Computed values

Mg3Pd12W (P4/mmm, #123) by DFT-r2SCAN → mean net atomic charge of Mg from Bader analysis 1.61 e, mean net atomic charge of W from Bader analysis 1.18 e, mean net atomic charge of Pd from Bader analysis -0.50 e
B-V2O5 (C2/c) by DFT-r2SCAN → mean net atomic charge of V from Bader analysis 2.34 e, mean net atomic charge of O from Bader analysis -0.94 e
FeGaIrMn (F-43m, #216) by DFT-r2SCAN → mean net atomic charge of Mn from Bader analysis 0.73 e, mean net atomic charge of Fe from Bader analysis 0.20 e, mean net atomic charge of Ir from Bader analysis -1.37 e, mean net atomic charge of Ga from Bader analysis 0.44 e
Rb2S6Sm2U (C2/m, #12) by r2SCAN+rVV10 → mean net atomic charge of Rb from Bader analysis 0.82 e, mean net atomic charge of Sm from Bader analysis 1.95 e, mean net atomic charge of U from Bader analysis 2.14 e, mean net atomic charge of S from Bader analysis -1.28 e
AgCa3Sn3 (C2/m, #12) by DFT-r2SCAN → mean net atomic charge of Ca from Bader analysis 1.38 e, mean net atomic charge of Ag from Bader analysis -0.71 e, mean net atomic charge of Sn from Bader analysis -1.14 e
ordered Mg0.25Zn0.75Ag (Pmm2, #25) by DFT-r2SCAN → mean net atomic charge of Mg from Bader analysis 1.51 e, mean net atomic charge of Ag from Bader analysis -0.45 e, mean net atomic charge of Zn from Bader analysis 0.09 e
C11H4Cl2F3N5O3S4 (P-1, #2) by r2SCAN+rVV10 → mean net atomic charge of C from Bader analysis 0.66 e, mean net atomic charge of H from Bader analysis 0.11 e, mean net atomic charge of O from Bader analysis -1.40 e, mean net atomic charge of N from Bader analysis -1.29 e, mean net atomic charge of S from Bader analysis 1.31 e, mean net atomic charge of Cl from Bader analysis -0.16 e
Ta15W (Pm-3m, #221) by DFT-r2SCAN → mean net atomic charge of Ta from Bader analysis 0.06 e, mean net atomic charge of W from Bader analysis -0.90 e
Al5Mo (P6322, #182) by DFT-r2SCAN → mean net atomic charge of Mo from Bader analysis -1.98 e, mean net atomic charge of Al from Bader analysis 0.40 e
BiHfPTi (P-3m1, #164) by DFT-r2SCAN → mean net atomic charge of Hf from Bader analysis 1.58 e, mean net atomic charge of Ti from Bader analysis 1.38 e, mean net atomic charge of Bi from Bader analysis -1.06 e, mean net atomic charge of P from Bader analysis -1.91 e
CH5N3 (P212121, #19) by r2SCAN+rVV10 → mean net atomic charge of C from Bader analysis 1.71 e, mean net atomic charge of H from Bader analysis 0.49 e, mean net atomic charge of N from Bader analysis -1.38 e
MnPd3Pt12 (P4/mmm, #123) by DFT-r2SCAN → mean net atomic charge of Mn from Bader analysis 1.14 e, mean net atomic charge of Pd from Bader analysis 0.18 e, mean net atomic charge of Pt from Bader analysis -0.14 e